At the r2SCAN ΔSCF on r2SCAN+rVV10 geometries level, a Ti atom (in C6H18N3Ti; bonded to 3 N, and to 3 Ru of the surface) of the adsorbed product of the step Ti(NMe2)4 → Ti(NMe2)3* + NMe2* on bare Ru(0001) (coverage 0.99 per nm²) (remark: not checked against measurements; the product may have lower forms; less sure for a transition metal in a compound) shows a core-level Ti 2p3/2 binding-energy shift (relative to Ti bonded to 4 N in gaseous Ti(NMe2)4, after adding the adsorbate-free surface's work function) of -0.93 eV, an initial-state part of the Ti 2p3/2 shift (relative to Ti bonded to 4 N in gaseous Ti(NMe2)4, after adding the adsorbate-free surface's work function) of 1.84 eV and a final-state (screening) part of the Ti 2p3/2 shift (relative to Ti bonded to 4 N in gaseous Ti(NMe2)4, after adding the adsorbate-free surface's work function) of -2.77 eV.
At the r2SCAN ΔSCF on r2SCAN+rVV10 geometries level, a surface Al atom (bonded to 6 Ni and 2 Al, and to Cl of the adsorbate; 0.2 Å above the adsorbate-free surface's top heavy atom) beside intact adsorbed AlMe2Cl on clean NiAl(110) (adsorption density 1.08 nm⁻²) (remark: its lab check passed, but had no case like this) shows an Al 2p3/2 relative binding energy (substrate line set to zero) of 0.46 eV, an initial-state term of ΔE$_{B}$(Al 2p3/2) relative to the substrate line of 0.58 eV and a final-state contribution to the Al 2p3/2 core-level shift relative to the substrate peak of -0.12 eV.
At the r2SCAN+rVV10 level, ethanethiol adsorbed on clean TiN(100) (1.16 nm² supercell) shows a closest approach of the molecule's S to any surface Ti atom of 2.68 angstrom and a Q$_{Bader}$(adsorbate) of -0.02 e.
At the a collision-limit estimate on ωB97M-V//PBE0-D3(BJ) level, the gas-phase reaction V(O)H3 → V(O)H2 + H (remark: not checked against measurements) shows an upper limit of log10 k∞ (k∞ in s⁻¹) at 200 °C of -5.0, an upper limit of log10 k∞ (k∞ in s⁻¹) at 300 °C of -1.1 and an upper limit of log10 k∞ (k∞ in s⁻¹) at 400 °C of 1.6.
According to HSE06 on r2SCAN+rVV10 geometries, w-Al$_{0.67}$Sc$_{0.33}$N:B with B at 8.33% of cation sites ((0001) film, +2% biaxial strain, one Al$_{28}$Sc$_{16}$B$_{4}$N$_{48}$ SQS) (remark: this method missed its lab check) has a computed E$_{g}$ (counting any defect levels) of 3.44 eV.
At the LAK on r2SCAN geometries level, a Zn atom (bonded to 4 O; 3.73 Å from the defect) at an O vacancy (charge 0; the missing O was bonded to 1 In and 3 Zn; nearest metals In at 1.7 Å, Zn at 1.8 Å, Zn at 1.9 Å, Zn at 2.3 Å and Zn at 3.4 Å) in a-InZnO (In:Zn = 1:3) (remark: such values missed their lab check; a learned potential made the glass) shows a zinc-67 quadrupolar coupling C_Q of 29.7 MHz.
According to detailed balance with unit sticking on r2SCAN+rVV10//rev-vdW-DF2, C$_{2}$H$_{2}$/IrSi(011), Si-terminated, axes b < a < c (remark: the same calculation in rev-vdW-DF2 missed its lab check on binding energies) has a log10(k$_{d}$/s⁻¹) for desorption at 200 °C of -9.4, a log10(k$_{d}$/s⁻¹) for desorption at 300 °C of -4.7 and a log10(k$_{d}$/s⁻¹) for desorption at 400 °C of -1.5.
According to r2SCAN+rVV10, a surface N atom (bonded to 2 H and 2 Si; donating 2 H bonds to N; 1.4 Å below the adsorbate-free surface's top heavy atom) beside the adsorbed product of the step N-MoF5* + NH3 → N-MoF4(NH2)* + HF (earlier: MoF6 binds at N-H and loses F as HF) on β-Si$_{3}$N$_{4}$ (0001) with surface densities of 6.0 nm⁻² for NH$_{2}$ and 6.0 nm⁻² for NH (adsorption density 0.67 nm⁻²) (remark: the product may have lower forms) has a N–H bond length of 1.04 angstrom, a shortest N-Si bond distance of 1.81 angstrom, a longest N–Si bond length of 1.83 angstrom and a minimum hydrogen–acceptor distance in hydrogen bonds donated to nitrogen of 1.87 angstrom.
At the r2SCAN+rVV10//rev-vdW-DF2 level, the reaction CCHCHCHCO* → CHCHCHC* + CO* on Rh(211) (remark: the same calculation in rev-vdW-DF2 missed its lab check; the slab's lower magnetic state isn't used) shows an energy barrier for the surface reaction from the adsorbed initial state of 0.73 eV.
According to RPBE on rescaled rev-vdW-DF2 geometries, As in place of one Si atom 5.1 Å below the Si-terminated PtSi(011) surface (axes b < a < c) (remark: the same calculation in rev-vdW-DF2 missed its lab check on pure metals) has a formation energy of substitutional As at the Si site relative to AsH$_{3}$(g) − 3/2 H$_{2}$(g) and Si(s) of 0.79 eV.
According to r2SCAN+SOC + Boltzmann transport with a constant mean free path, PdBa$_{2}$P$_{3}$ (space group P2$_{1}$/c) (crystal structure from r²SCAN, cell edges a, b, c in order of increasing length) (remark: not checked against measurements; without dispersion, so weakly bound layers or chains may lie too far apart) has a Δρ$_{⊥}$/ρ$_{0}$ (orbital, averaged over three axes, Bλ = 100 T·nm) of 4.1 %, a Δρ$_{⊥}$/ρ$_{0}$ (orbital, averaged over three axes, Bλ = 1000 T·nm) of 91 %, a longitudinal orbital MR (three-axis average, field × mean free path = 100 T nm) of 2.3 % and a longitudinal orbital MR (three-axis average, field × mean free path = 1000 T nm) of 38 %.
According to r2SCAN ΔSCF on r2SCAN+rVV10 geometries, a surface O atom (bonded to Si, and to In of the adsorbate; 0.3 Å below the adsorbate-free surface's top heavy atom) beside reacted InMe2(OiPr) (turned into C5H14InO (with H from the slab, on O)) on (101) face of alpha-cristobalite SiO$_{2}$ carrying 4.9 hydroxyls per square nanometre as single silanols (adsorption density 0.61 nm⁻²) (remark: its lab check passed, but had no case like this; other products may be lower) has an O 1s BE (vs. E$_{vac}$ of the adsorbate-free surface, one-point calibration to experiment) of 535.81 eV, an O 1s relative binding energy (substrate line set to zero) of -2.16 eV, an initial-state term of ΔE$_{B}$(O 1s) relative to the substrate line of -1.56 eV and a final-state contribution to the O 1s core-level shift relative to the substrate peak of -0.60 eV.
According to PBEsol on r2SCAN geometries, an extra molybdenum atom in fluorosilicate glass (SiOF) with F content of 7% (charge state q = 0, lowest-energy site per supercell, averaged over supercells) (remark: not checked against measurements; the glass is a bond-switching model; the glass settled further in some cells) has a dissolution energy relative to bulk Mo of 5.73 eV and a dissolution energy with respect to a free Mo atom of -1.39 eV.
According to DFT (r2SCAN), O solute atom in the [001]-tilt Σ5 (210) symmetric grain boundary of bcc Mo (one segregated atom for every 0.89 nm² of boundary) (remark: this method missed its lab check) has an energy change on moving the solute from an interstitial site in bulk Mo to the most stable segregation site of -2.64 eV.
According to transition-state theory on r2SCAN+rVV10, the reaction Al-N + H2O → Al-OH + H-N of one molecule with one Al-N bond in amorphous Al$_{3}$O$_{3}$N network (attack at Al bearing 3 O and 1 N, at one 1.87 Å bond selected for a low-energy TS, leaving N attached to 4 Al with its other bonds at 87°, 116° and 129° to this one) (remark: not checked against measurements; a learned potential made the glass; other bonds change too; may be several orders of magnitude too high; the search is unsure in glasses with a metal; rough, as the saddle's unstable mode wasn't resolved; the attacked bond doesn't fully break; no tunnelling or back reaction) has a decadic logarithm of the rate in s⁻¹, normalised per bond, with the dissolved molecules in equilibrium with 1 bar of gas at 25 °C of -0.4.
At the ωB97M(2)//PBE0-D3(BJ) level, the gas-phase reaction BCl3 → BCl2 + Cl (remark: not checked against measurements) shows an enthalpy change for the reaction at 298 K of 497.6 kJ mol⁻¹.
According to DFT (r2SCAN), substitutional In on the Mg site (In$_\text{Mg}$) in magnesia (space group Fm$\bar{3}$m) has a QTAIM charge of the In atom with the defect in the +1 charge state of 1.89 e.
At the r2SCAN+rVV10 level, an isolated slab with 4 metal-atom layers built from bulk ferroelectric Pca21 HfO$_{2}$ in the (011) orientation (polar axis [001], positive face: F⁻ added, negative face: O → F, 1 each per 37 Å²) (remark: not checked against measurements) shows an ECoN in cation layer 1 (numbered from the positive face of the polarization) of 5.6, an ECoN in cation layer 2 (numbered from the positive face of the polarization) of 6.5, an ECoN in cation layer 3 (numbered from the positive face of the polarization) of 6.6 and an ECoN in cation layer 4 (numbered from the positive face of the polarization) of 5.2.
At the DFT (r2SCAN) level, N at a substitutional site next to Ni in an interstitial position (N$_\text{Si}$–Ni$_\text{i}$) in diamond cubic silicon (charge +1, Cs symmetry, atom: the defect's N, with 3 Si and 1 Ni as neighbours) (remark: the structure may be metastable in r2SCAN; further local modes may be missing) shows an on-site force constant along the stiffest axis (all other atoms fixed) of 17.7 eV/Å², an on-site IFC (intermediate axis, other atoms fixed) of 9.39 eV/Å² and a smallest eigenvalue of the on-site force-constant matrix with all other atoms held fixed of 7.91 eV/Å².
According to r2SCAN+rVV10, zb-AlN:Sc with Sc on 16.7% of cation sites (no applied stress, one SQS realization with cell contents Al$_{40}$Sc$_{8}$N$_{48}$) has an ECN of Al of 4.0, a mean Al bond length of 1.901 angstrom, an ECN of Sc of 4.0, a mean Sc bond length of 2.060 angstrom, an ECN of N of 3.9 and a mean N bond length of 1.918 angstrom.
According to BEEF-vdW on rev-vdW-DF2 geometries, an ordered monolayer of the thiol C12H26S (R-SH → RS* + ½ H2, R = dodecyl) on clean Pt(111) single-crystal surface (coverage 4.28 molecules nm⁻², 2 per surface cell) (remark: not checked against measurements) has a monolayer formation energy per molecule from the uncoated substrate and the vapor (negative values favorable) of -1.85 eV and a WF of the uncoated surface of 5.92 eV.
At the DFT (LDA) level, polar orthorhombic (Pca21) HfO2 with Gd on 3.12% of the cation sites and Ta on 3.12% of the cation sites (stress-free, one quasi-random Hf30GdTaO64 cell) (remark: not checked against measurements) shows an arithmetic mean of the Voigt and Reuss bulk moduli of 235 GPa and a polycrystalline shear modulus in the Hill approximation of 118 GPa.
At the ωB97M-V//ωB97X-D3(BJ) level, gaseous AsI2 (name: arsenic diiodide) (remark: not checked against measurements; probably a little low, as the bonds to iodine come out too short) shows a vertical electron affinity (VEA) of 1.94 eV.
At the optB88-vdW//rev-vdW-DF2 level, the reaction Ru(CH3NC(CH3)NCH2)* → Ru* + CH3NC(CH3)NCH2* on Ru/Si-terminated CsCl-type RuSi(110) (remark: this method puts whole depositions too far uphill) shows a reaction energy at infinite separation of the adsorbed species of 0.51 eV.